According to TM, the manganese iron osmium silicide Mn₂FeOsSi₈ (I4/mmm) (remark: doubtful: the cell and its end members may not have kept one structure) has a mixing energy relative to MnFeSi₄ and MnOsSi₄ in the P4/mmm structure of 9.556 meV atom⁻¹.